crystal, symmetry, system, method, remark, result
monoclinic hafnium oxide, "P2₁/c, no. 14", "pair made of interstitial H and F on the O site, net charge 0, oxygen site of coordination number 3, defect symmetry C1", HSE06 at r2SCAN's lattice, -, average H–Hf bond length over 2 bonds to the defect H 2.033 Å; fluorine–hydrogen bond distance in the defect center 2.126 Å
bare TiN(100), -, "reaction MeSH → SMe* + H* (by S-H scission, on the surface's metal atoms; MeSH = methanethiol), 1.16 nm² cell", RPBE//r2SCAN+rVV10, r2SCAN+rVV10 missed its lab check on barriers; a structure isn't fully relaxed, energy barrier with respect to the adsorbed state 0.75 eV; E_TS − E(separated reactants) 0.71 eV
single W adatom on Mo(110) with 0.25 ML Sn substituted into the top layer, -, -, r2SCAN+rVV10, this method missed its lab check on metal adatoms; the added element's arrangement is assumed, adsorption energy relative to the free atom (negative = bound) -5.612 eV
"disordered RuO₂ layer on Ru(0001), with 3.8 OH per nm² (a model of ruthenium's native oxide)", -, "reaction [C2H3O2]* + HfCl4 → Cl* + [C2H3O2]HfCl3* at a full inhibitor layer of acetic acid (bound by AcOH + OH* → C2H3O2* + H2O; 3.8 per nm²), less one molecule per cell,, 1.57 nm² supercell, gas pressure 10 Pa", transition-state theory on r2SCAN+rVV10, not checked against measurements; one patch of a glass that a learned potential made; the reference layer relaxed to a lower form; with estimated vibrations, "log10 of the frequency factor for reaction of the adsorbed molecule in s⁻¹ at 250 °C 13.1; lg(k/s⁻¹) for the reaction starting from the adsorbed state, 250 °C 7.3"
dissociation of V(O)H into VH and O in the gas phase, -, -, r2SCAN-D4//ωB97X-D3(BJ), not checked against measurements, "bond strength (BDE, 0 K) 6.46 eV"
the reactant complex of the gas-phase ligand exchange Zn(C2H5)2 + Al(CH3)3 → Zn(C2H5)(CH3) + Al(C2H5)(CH3)2, -, singlet, ωB97X-D3(BJ), -, d(Al–C) for the bond formed by the reaction 2.29 Å; Mayer bond order of the Al–C bond formed in the reaction 0.32
the gas-phase reaction Sb(OiPr)3 → SbH(OiPr)2 + Me2CO, -, -, transition-state theory on ωB97M-V//PBE0-D3(BJ), not checked against measurements, "common logarithm of the unimolecular rate coefficient in the high-pressure limit (s⁻¹), 200 °C -6.4; common logarithm of the unimolecular rate coefficient in the high-pressure limit (s⁻¹), 300 °C -2.9; common logarithm of the unimolecular rate coefficient in the high-pressure limit (s⁻¹), 400 °C -0.5"
SiHF adsorbed on Ni/Si-terminated NiSi(010) (axes b < a < c), -, -, optB88-vdW//rev-vdW-DF2, the same calculation in rev-vdW-DF2 missed its lab check, "E_form (ref. HF(g), SiH₄(g), H₂(g)) -2.19 eV"
reduced-density amorphous InGaZnO₄ (ρ = 5.53 g cm⁻³), -, "O atom (bonded to 2 Ga and 3 Zn at 1.86 to 2.35 Å), pristine structure from quench run 3", LAK on r2SCAN geometries, such values missed their lab check; a learned potential made the glass, oxygen-17 quadrupolar coupling C_Q 0.90 MHz
rutile tin dioxide, "P4₂/mnm, no. 136", "pair made of interstitial H and a Sn monovacancy, charge -2, spin 1/2, about C1 symmetry, nucleus: Sn with 6 O at 2.05 to 2.08 Å, 4.0 Å from the atom with the most spin", DD-PBE0 on HSE06 geometries, -, local spin population from Voronoi analysis 0.000 electrons
Ru (ruthenium), "P6₃/mmc, no. 194", W on a lattice site, r2SCAN + defect scattering theory, -, "direction-averaged residual resistivity per atomic percent in the dilute limit 1.61 μΩ cm per at.%; dilute-limit defect resistivity per at.% for current along a 1.73 μΩ cm per at.%; out-of-plane (c-axis) residual resistivity per at.%, dilute limit 1.39 μΩ cm per at.%"
Ni + Nb system (two neutral atoms in free space), -, "pair energy minus the sum of the isolated-atom energies, lowest state found", scalar-relativistic MP2, "not checked against measurements; far from CCSD(T), as second order isn't enough", E_int at R = 1.3 Å 18.14 eV; E_int at R = 1.4 Å 8.178 eV; E_int at R = 1.5 Å 2.590 eV; E_int at R = 1.6 Å -0.360 eV; E_int at R = 1.8 Å -3.585 eV
CO_ad on N-term. ε-TaN(101̄1), -, -, RPBE//rev-vdW-DF2, the same calculation in rev-vdW-DF2 missed its lab check on binding energies, harmonic free energy of adsorption at 10 Pa and 200 °C 0.02 eV; harmonic free energy of adsorption at 10 Pa and 300 °C 0.28 eV; harmonic free energy of adsorption at 10 Pa and 400 °C 0.53 eV
gas-phase dissociative electron attachment e⁻ + AlMe2F → AlMe2⁻ + F, -, -, r2SCAN-D4//ωB97X-D3(BJ), not checked against measurements, thermodynamic threshold (T = 0 K) 6.07 eV
Co on Se's site in free-standing monolayer 2H-WSe2, -, -, dielectric-dependent range-separated hybrid r2SCAN, -, stable charge state at midgap Fermi level 0.00 e; maximum stable defect charge q_max 1 e; lowest stable charge state -1 e
polar orthorhombic ZrO₂ with Si substituting for 6.25% of the cations, -, "uniform cation-plane-crossing switching path through Pbcm (oxygen crosses), (111) film, ε_biax = 0%, one quasirandom Zr₃₀Si₂O₆₄ cell", r²SCAN, the same calculation in r2SCAN+rVV10 missed its lab check; real films switch at far lower fields, "intrinsic coercive field from max. dE/dP along the path, forward switching 19.9 MV/cm; backward-switching intrinsic E_c, from the steepest gradient of the energy–polarization path 20.2 MV/cm"